Task: estimate the r2SCAN+rVV10 result for HfCl4 adsorbed on a full inhibitor layer of aniline (bound by aniline → C6H6N* + H*; 1.7 per nm²), less one molecule per cell, on clean, unfunctionalized surface of amorphous HfO<sub>2</sub> (slab cell with a surface area of 1.19 nm²) (remark: one patch of a glass that a learned potential made; the reference layer relaxed to a lower form).
Answer: shortest chlorine–hafnium distance, from the molecule to the surface 2.65 Å, nearest-neighbor distance from the molecule's Hf to inhibitor N 2.32 Å, shortest hafnium–oxygen distance, from the molecule to the surface 2.04 Å, vertical distance of the precursor's Hf above the undisturbed layer's highest heavy atom -0.4 Å and net Bader charge of the adsorbed molecule -0.12 e